Simulation summary

Compound  Space group  System  Theory  Remark  Result
CoPt2Cu3  Pmmm  biaxially strained by +1.5% in the (001) plane  r2SCAN-L  -  electronic DOS in a window of about ±0.2 eV centered on the Fermi energy 0.570 states/eV per atom; degree of spin polarisation around E_F -36.93 %; largest on-site spin moment 1.940 μ_B
Lu4Pd5In  P4/mmm  -  r2SCAN-L  -  electronic DOS in a window of about ±0.2 eV centered on the Fermi energy 0.567 states/eV per atom
Ni2In-type MnFeGe  -  -  BEEF-vdW  -  electronic DOS in a window of about ±0.2 eV centered on the Fermi energy 1.260 states/eV per atom; degree of spin polarisation around E_F -53.46 %; largest on-site spin moment 2.835 μ_B
LiO  P63/mmc  started as wurtzite  DFT (PBEsol)  -  electronic DOS in a window of about ±0.2 eV centered on the Fermi energy 1.192 states/eV per atom; energy relative to the P63/mmc phase 548.6 meV atom⁻¹
Pt4Co4Ge  I4/mmm  -  HSE06 hybrid DFT  -  electronic DOS in a window of about ±0.2 eV centered on the Fermi energy 0.352 states/eV per atom; degree of spin polarisation around E_F -39.90 %; largest on-site spin moment 2.178 μ_B
Hf2Rh3  I4/mmm  -  r2SCAN meta-GGA  -  electronic DOS in a window of about ±0.2 eV centered on the Fermi energy 0.561 states/eV per atom
Sc4RuNi2Zn  R-3m  -  DFT-LDA  -  electronic DOS in a window of about ±0.2 eV centered on the Fermi energy 0.620 states/eV per atom
Ba2CoCuN  P4/mmm  at the lattice parameters of Ba2CoAuN  DFT (PBEsol)  -  electronic DOS in a window of about ±0.2 eV centered on the Fermi energy 0.472 states/eV per atom; Hill-averaged shear modulus G_H 29.59 GPa; E_VRH 75.91 GPa; c11 101.5 GPa; c12 23.27 GPa; c13 16.77 GPa
Cu5Zn4In  P4/mmm  ε_[110] = -0.8%, uniaxial  r2SCAN+SOC  -  electronic DOS in a window of about ±0.2 eV centered on the Fermi energy 0.218 states/eV per atom
V4TiC5  R-3m  biaxially strained by +2% in the (0001) plane  AM05  -  electronic DOS in a window of about ±0.2 eV centered on the Fermi energy 0.417 states/eV per atom
LaGa2Si2  P-3m1  -  HSE06 hybrid DFT  -  electronic DOS in a window of about ±0.2 eV centered on the Fermi energy 0.307 states/eV per atom
FeCu2Ga  P4/mmm  -  DFT-LDA  -  electronic DOS in a window of about ±0.2 eV centered on the Fermi energy 0.417 states/eV per atom; average band velocity magnitude at E_F 3.366 10⁵ m/s; degree of spin polarisation around E_F -31.38 %; Hill-averaged shear modulus G_H 81.59 GPa; E_VRH 214.2 GPa; c11 253.1 GPa
In3Sn4  C2/m  -  r2SCAN meta-GGA  -  electronic DOS in a window of about ±0.2 eV centered on the Fermi energy 0.513 states/eV per atom
Pd4PtSe  C2/m  on the lattice of Pd4PtTe  MGGAC  -  electronic DOS in a window of about ±0.2 eV centered on the Fermi energy 1.132 states/eV per atom
NiAgSn2  P21/m  -  v2-sregTM  -  electronic DOS in a window of about ±0.2 eV centered on the Fermi energy 0.368 states/eV per atom
TaMn2Ga  P4/mmm  -  WC  -  electronic DOS in a window of about ±0.2 eV centered on the Fermi energy 0.651 states/eV per atom; average band velocity magnitude at E_F 2.536 10⁵ m/s; degree of spin polarisation around E_F -64.39 %; largest on-site spin moment 1.242 μ_B
Pt3Cu3Ga2  Pmmm  at the lattice parameters of Ag3Cu3Ga2  r2SCAN meta-GGA  -  electronic DOS in a window of about ±0.2 eV centered on the Fermi energy 0.258 states/eV per atom; Hill-averaged shear modulus G_H 46.34 GPa; E_VRH 124.4 GPa; Poisson's ratio ν_H in the Hill approximation 0.342; longitudinal sound speed in the polycrystalline material 3.849 km/s; transverse sound velocity v_t of the polycrystalline aggregate 1.885 km/s
Ru2CoAgAl6  Amm2  at 15 GPa  DFT (PBEsol)  -  electronic DOS in a window of about ±0.2 eV centered on the Fermi energy 0.347 states/eV per atom
InSn2  I4/mmm  -  DFT-LDA  -  electronic DOS in a window of about ±0.2 eV centered on the Fermi energy 0.497 states/eV per atom; average band velocity magnitude at E_F 11.76 10⁵ m/s
Zr2Te  Cmcm  -  HSEsol+SOC  -  electronic DOS in a window of about ±0.2 eV centered on the Fermi energy 0.419 states/eV per atom
TaMo7  P4/mmm  ε_[110] = -2.4%, uniaxial  BLYP  doubtful  electronic DOS in a window of about ±0.2 eV centered on the Fermi energy 0.528 states/eV per atom
HfTiBr6  P-31m  +1.5% biaxial strain in the (11-20) plane  rev-vdW-DF2  -  electronic DOS in a window of about ±0.2 eV centered on the Fermi energy 0.738 states/eV per atom; degree of spin polarisation around E_F 83.36 %; average in-plane normal stress (+ tensile, − compressive) 0.714 GPa
NbTe  P63/mmc  (11-20) plane strained biaxially by +2%, remaining dimensions unchanged  r2SCAN meta-GGA  -  electronic DOS in a window of about ±0.2 eV centered on the Fermi energy 0.494 states/eV per atom; average band velocity magnitude at E_F 3.719 10⁵ m/s; elastic strain energy 14.10 meV atom⁻¹; average in-plane normal stress (+ tensile, − compressive) 4.755 GPa
Sc4AsTe4  I4/m  -  DFT-LDA  -  electronic DOS in a window of about ±0.2 eV centered on the Fermi energy 0.418 states/eV per atom
Ti4CuAl5  P4/mmm  -  DFT (PBEsol)  -  electronic DOS in a window of about ±0.2 eV centered on the Fermi energy 0.740 states/eV per atom
HfAgSiAs  P4/nmm  -  DFT (PBEsol)  -  electronic DOS in a window of about ±0.2 eV centered on the Fermi energy 0.214 states/eV per atom
CaPtSb2  P4/nmm  -  HSE06 hybrid DFT  -  electronic DOS in a window of about ±0.2 eV centered on the Fermi energy 0.336 states/eV per atom
La3Hg2Sn4  C2/m  -  DFT (PBEsol)  -  electronic DOS in a window of about ±0.2 eV centered on the Fermi energy 0.395 states/eV per atom; Hill-averaged shear modulus G_H 28.99 GPa; E_VRH 74.51 GPa; Poisson's ratio ν_H in the Hill approximation 0.285; longitudinal sound speed in the polycrystalline material 3.377 km/s; transverse sound velocity v_t of the polycrystalline aggregate 1.851 km/s
NiAu2  C2/m  under 16 GPa  DFT (PBEsol)  -  electronic DOS in a window of about ±0.2 eV centered on the Fermi energy 0.754 states/eV per atom; degree of spin polarisation around E_F -25.34 %; largest on-site spin moment 0.193 μ_B
Ti3GaC  Pm-3m  biaxially strained by +1.5% in the (001) plane  HSE06 hybrid DFT  -  electronic DOS in a window of about ±0.2 eV centered on the Fermi energy 0.461 states/eV per atom; elastic strain energy 7.802 meV atom⁻¹; average in-plane normal stress (+ tensile, − compressive) 5.646 GPa
Gd3S2F4  I4/mmm  ε_[001] = +1.5%, uniaxial  r2SCAN meta-GGA  doubtful: the average over energy may be far from the value at the Fermi level itself, and can even change the other way  electronic DOS in a window of about ±0.2 eV centered on the Fermi energy 1.177 states/eV per atom
LaRuGe2  P21/m  -  OFR2  -  electronic DOS in a window of about ±0.2 eV centered on the Fermi energy 0.391 states/eV per atom